DFT results

Calculations on a Si dangling bond (backed by two N and one O) near the interface of Si4O5N2 on Si(001) (1.9 Å into the amorphous Si4O5N2 from interface 1) with HISS (remark: one site in one model; shallow levels aren't counted) yield a preferred charge state for a Fermi level at the Si valence-band edge of 1 e and a charge state of lowest formation energy at the Si conduction band minimum of 0.00 e.
With HSE06 hybrid DFT, we obtain for O-vacancy defect near the interface of an amorphous Hf₀.₅Zr₀.₅O₂ film on amorphous SiO₂ (5.6 Å into the amorphous Hf0.5Zr0.5O2 from interface 1, at a site bonded to 3 Zr) (remark: one site in one model; the glass itself may hold the carrier; not converged with the cell's size; this method missed its lab check; includes rebonding) a Franck–Condon (vertical) transition level from charge 0 to -1, above Ev of a-Hf₀.₅Zr₀.₅O₂ of 5.56 eV, a reorganisation energy released in charge state -1 after vertical charge transition from 0 of 0.92 eV, a Franck–Condon (vertical) transition level from charge -1 to 0, above Ev of a-Hf₀.₅Zr₀.₅O₂ of 3.59 eV, a reorganisation energy released in charge state 0 after vertical charge transition from -1 of 1.04 eV and a configuration coordinate displacement ΔQ for the 0/-1 transition of 15.1 amu^½ Å.